Calculated properties

Q: What does r²SCAN give for TaWIr₆ (space group P4/mmm)?
A: The unscreened plasma frequency is 5.54 eV, the RMS Fermi velocity is 6.82 ×10⁵ m/s, the ρ_0λ product is 11.6 ×10⁻¹⁶ Ω m², the minimum unscreened plasma frequency is 5.47 eV, the maximum plasma frequency is 5.57 eV and the resistivity × MFP along the best axis is 11.5 ×10⁻¹⁶ Ω m².

Q: What does r²SCAN give for Y2Au3Al6 (space group P-62m)?
A: The unscreened plasma frequency is 3.86 eV, the RMS Fermi velocity is 4.77 ×10⁵ m/s, the ρ_0λ product is 17.5 ×10⁻¹⁶ Ω m², the minimum unscreened plasma frequency is 3.36 eV, the maximum plasma frequency is 4.72 eV and the resistivity × MFP along the best axis is 10.5 ×10⁻¹⁶ Ω m².

Task: estimate the r2SCAN+rVV10 result for BaSrNiRh (space group R3m).
Answer: unscreened plasma frequency 2.32 eV, RMS Fermi velocity 3.41 ×10⁵ m/s, ρ_0λ product 37.1 ×10⁻¹⁶ Ω m², minimum unscreened plasma frequency 1.63 eV, maximum plasma frequency 2.60 eV and resistivity × MFP along the best axis 28.7 ×10⁻¹⁶ Ω m²

Q: What does r²SCAN give for Ca₅B₃N₆ (space group Im3̄m)?
A: The unscreened plasma frequency is 1.94 eV, the RMS Fermi velocity is 2.23 ×10⁵ m/s and the ρ_0λ product is 32.6 ×10⁻¹⁶ Ω m².

Q: What does r²SCAN give for Ta₂VRu (space group P4/mmm)?
A: The unscreened plasma frequency is 5.04 eV, the RMS Fermi velocity is 5.99 ×10⁵ m/s, the ρ_0λ product is 12.1 ×10⁻¹⁶ Ω m², the minimum unscreened plasma frequency is 4.32 eV, the maximum plasma frequency is 5.37 eV and the resistivity × MFP along the best axis is 10.6 ×10⁻¹⁶ Ω m².

Task: estimate the r²SCAN result for SrSc₄O₆ (space group Cmcm).
Answer: unscreened plasma frequency 2.74 eV, RMS Fermi velocity 3.27 ×10⁵ m/s, ρ_0λ product 23.5 ×10⁻¹⁶ Ω m², minimum unscreened plasma frequency 1.11 eV, maximum plasma frequency 3.32 eV and resistivity × MFP along the best axis 16.9 ×10⁻¹⁶ Ω m²

Task: estimate the r²SCAN result for Y₃Au₂Si₃ (space group Cmcm).
Answer: unscreened plasma frequency 2.75 eV, RMS Fermi velocity 4.01 ×10⁵ m/s, ρ_0λ product 28.4 ×10⁻¹⁶ Ω m², minimum unscreened plasma frequency 2.47 eV, maximum plasma frequency 3.06 eV and resistivity × MFP along the best axis 23.5 ×10⁻¹⁶ Ω m²

Q: What does r²SCAN give for Ir₃Te₂Se₄ (space group C2/m)?
A: The unscreened plasma frequency is 1.72 eV, the RMS Fermi velocity is 3.01 ×10⁵ m/s, the ρ_0λ product is 55.1 ×10⁻¹⁶ Ω m², the minimum unscreened plasma frequency is 1.13 eV, the maximum plasma frequency is 2.20 eV and the resistivity × MFP along the best axis is 36.8 ×10⁻¹⁶ Ω m².

Task: estimate the r²SCAN result for Pt₂AgAu₉ (space group P4/mmm).
Answer: unscreened plasma frequency 6.43 eV, RMS Fermi velocity 8.79 ×10⁵ m/s, ρ_0λ product 11.6 ×10⁻¹⁶ Ω m², minimum unscreened plasma frequency 6.34 eV, maximum plasma frequency 6.62 eV and resistivity × MFP along the best axis 10.6 ×10⁻¹⁶ Ω m²

Q: What does r²SCAN give for TiCoPdSn (space group I4̄m2)?
A: The unscreened plasma frequency is 2.52 eV, the RMS Fermi velocity is 3.01 ×10⁵ m/s, the ρ_0λ product is 26.0 ×10⁻¹⁶ Ω m², the minimum unscreened plasma frequency is 2.34 eV, the maximum plasma frequency is 2.86 eV and the resistivity × MFP along the best axis is 16.3 ×10⁻¹⁶ Ω m².

Task: estimate the r²SCAN result for HfTiCoNi (space group F4̄3m).
Answer: unscreened plasma frequency 4.33 eV, RMS Fermi velocity 3.74 ×10⁵ m/s, ρ_0λ product 10.2 ×10⁻¹⁶ Ω m² and degree of transport spin polarisation 22 %

Q: What does r²SCAN give for CrMnP₂ (space group Pmc2₁)?
A: The unscreened plasma frequency is 2.80 eV, the RMS Fermi velocity is 3.04 ×10⁵ m/s, the ρ_0λ product is 19.7 ×10⁻¹⁶ Ω m², the minimum unscreened plasma frequency is 2.38 eV, the maximum plasma frequency is 3.29 eV and the resistivity × MFP along the best axis is 15.3 ×10⁻¹⁶ Ω m².